DFT results

When interstitial O at the Frank partial of interstitial type in Si (Fd-3m) (Burgers vector 1/3⟨111⟩, line along ⟨110⟩, fault plane (111), core structure: 5/7 ring, with every atom fourfold, one defect per 15.4 Å of line) is calculated with HSE06 on r2SCAN geometries (remark: the same calculation in r2SCAN missed its lab check), the defect–dislocation binding energy at EF = EV + 0.19 eV, positive for attraction is 1.40 eV and the defect–dislocation binding energy at EF = EV + 0.8 eV, positive for attraction is 1.40 eV.
When carbon interstitial at a screw dislocation with Burgers vector b = 1/2⟨111⟩ in Mo (Im-3m, cubic) (Burgers vector 1/2⟨111⟩, line along ⟨111⟩, one defect per 8.1 Å of line) is calculated with r2SCAN on PBEsol geometries (remark: this method missed its lab check in other metals), the binding energy to the dislocation (positive = attractive) is 1.34 eV.
We ran r2SCAN on O on C's site at the Si core of the basal 30° Shockley partial in SiC (P63mc) (4H polytype, Burgers vector 1/3⟨1-100⟩, line along ⟨11-20⟩, glide plane (0001), core structure: glide set, with its core atoms paired along the line, one defect per 12.3 Å of line) (remark: this method missed its lab check in Si) and found that its defect–dislocation binding energy at EF = EV + 0.44 eV, positive for attraction is 0.49 eV and its defect–dislocation binding energy at EF = EV + 2.44 eV, positive for attraction is 1.71 eV.
We ran r2SCAN on Ga on As's site at the As core of the 90° Shockley partial in GaAs (F-43m) (Burgers vector 1/6⟨112⟩, line along ⟨110⟩, glide plane (111), core structure: glide set, with the double-period reconstruction, one defect per 16.0 Å of line) (remark: this method missed its lab check in Si; includes the potential of a charged line, which depends on the cell) and found that its defect–dislocation binding energy at EF = EV + 0.2 eV, positive for attraction is 1.67 eV and its defect–dislocation binding energy at EF = EV + 0.82 eV, positive for attraction is 1.87 eV.